| Formula | Space group | System | Functional | Result |
|---|---|---|---|---|
| InSb | Cmcm | +4.5% shear strain between [010] and [100] | r²SCAN | density of states within about 0.4 eV of the Fermi level 0.389 states/eV per atom; shear stress 1.116 GPa |
| As1 Ga1 In1 N1 | Pmm2, no. 25 | - | SCAN | density of states within about 0.4 eV of the Fermi level 0.124 states/eV per atom |
| Nb2WSi3C6 | P3m1 | - | LDA | density of states within about 0.4 eV of the Fermi level 0.295 states/eV per atom |
| O1 Ta6 | C2/m, no. 12 | - | GGA-PBEsol | density of states within about 0.4 eV of the Fermi level 0.653 states/eV per atom; shear modulus (Hill average) 95.22 GPa; Young's modulus (Hill average) 249.8 GPa; Poisson's ratio (Hill average) 0.312; longitudinal speed of sound in a polycrystal 4.625 km/s; transverse speed of sound in a polycrystal 2.419 km/s |